DFT results

compound; symmetry; system; theory; result
CuAuSn; I4/mmm, tetragonal; +3% [110] uniaxial strain; MACE-MPA-0 (machine-learned potential); "ΔE vs. the undeformed cell 2.661 meV per atom; σ (uniaxial, tension positive) 1.428 GPa"
Zr₄CO₃; P2/m, monoclinic; fixed Zr₄CN₃ cell; r²SCAN; ρ(300 K) 39.2 micro-ohm cm
MgHg2Zn2S5; R3m; -; PBEsol; lowest zone-center optical phonon frequency (negative if imaginary) 21.91 cm^-1
VIr; Pm3̄m, cubic; -; MS1; "N(E) within ~0.2 eV of EF 1.027 states/eV per atom; mean Fermi velocity ⟨vF⟩ 4.240 10⁵ m/s; spin polarization P close to the Fermi level 41.52 %; largest single-site spin moment (m_max) 1.336 μ_B"